1. CaNiPdO<sub>4</sub> [Imma]: r2SCAN+U Curie–Weiss θ 5.8 K
2. BaMn(CO<sub>3</sub>)<sub>2</sub> (barium manganese carbonate) [R-3]: r2SCAN+U Curie–Weiss θ -46 K